First-principles data

At the r2SCAN level, Rh at a Σ = 11 (332)[1-10] symmetric tilt GB in body-centred cubic Mo (one solute per 0.93 nm² of boundary area) (remark: this method missed its lab check) shows an E<sub>seg</sub> at the most favorable segregation site, relative to a substitutional site in bulk Mo (negative if bound) of -1.63 eV.